DFT results

Q: What does r²SCAN give for La2Pd4GeAs3 [#115]?
A: The unscreened Drude plasma energy is 3.70 eV, the minimum unscreened plasma energy over polarizations is 2.64 eV, the lowest plasmon energy is 13.07 eV, the solar absorptance of an opaque sample is 46 %, the daylight transmission at 10 nm thickness is 31 % and the spectral extent of optical hyperbolicity is 0.00 eV.

Task: estimate the r2SCAN+rVV10 result for RbLi2Sb [#59].
Answer: electron band mass 0.29 m_0

Task: estimate the r²SCAN result for Mg13In3 [#38].
Answer: elastic stiffness C44 12.7 GPa, elastic stiffness C55 19.3 GPa and elastic stiffness C66 16.3 GPa

Q: What does HSE give for Cs3Rb2VF9 [#2]?
A: The magnitude of the largest V magnetic moment within atomic spheres is 0.78 μ_B.

Task: estimate the r²SCAN result for NaPH2 [C2/c].
Answer: volume 15.0 Å³/atom

Task: estimate the r²SCAN result for lapieite (CuNiSbS3).
Answer: zz component of the Cu electric-field-gradient tensor in its principal axis system 1.91 ×10²¹ V/m², EFG asymmetry parameter η at the Cu site 0.24, absolute value of eQV_zz/h at the copper nucleus 10.2 MHz, highest nuclear quadrupole resonance frequency of copper 5.13 MHz, zz component of the Ni electric-field-gradient tensor in its principal axis system -8.90 ×10²¹ V/m² and EFG asymmetry parameter η at the Ni site 0.24

Task: estimate the r²SCAN result for BaSO4 [I41/amd].
Answer: ρ 4.48 g/cm^3
In experiments on BaSO4 (barite, Pnma), the density is 4.5 g/cm³ (pure).

Task: estimate the r2SCAN+rVV10 shifted to the HSE06 gap result for ordered LiInTe1.5S0.5 [#5].
Answer: b-axis refractive index at 589 nm 2.76, n (λ = 589 nm, E at 46° to c) 2.78 and n(589 nm) at 20° from the a axis 2.86

Task: estimate the r2SCAN+rVV10 result for Cs2RbAs2Cl9 [#164].
Answer: nearest-neighbour As–Cl distance 2.35 Å, nearest-neighbour Cs–Cl distance 3.59 Å and nearest-neighbour Rb–Cl distance 3.62 Å

Task: estimate the r²SCAN result for Ag8SeF6 [#148].
Answer: nearest-neighbour Ag–F distance 2.19 Å and nearest-neighbour Ag–Se distance 2.56 Å

Task: estimate the HSE result for Cs3TlCa2Cl9 [P-3m1].
Answer: calculated minimum direct band gap 1.05 eV and calculated Eg (with SOC) 0.91 eV

Task: estimate the r²SCAN result for Au4GaSb [P-1].
Answer: free-carrier plasma frequency 6.99 eV, Fermi-surface rms average of vF 10.3 ×10⁵ m/s, product of resistivity and mean free path 10.9 ×10⁻¹⁶ Ω m², minimum plasma energy ħω_p 6.46 eV, maximum plasma frequency 7.46 eV and product of bulk resistivity and mean free path (ρ0λ) along the optimal axis 9.68 ×10⁻¹⁶ Ω m²